Calculated properties

crystal	space group	method	remark	Im(ñ) at 589 nm
trigonal Sc<sub>2</sub>C	P-3m1, No. 164	r2SCAN	doubtful: two programs disagree under PBEsol	1.433